Computed values

Pd3PtAg2S6 [P-3m1], at 8 GPa by PET-OMat-S (machine-learned potential) => lowest ω<sub>opt</sub>(Γ) (< 0 if imaginary) 74.94 cm^-1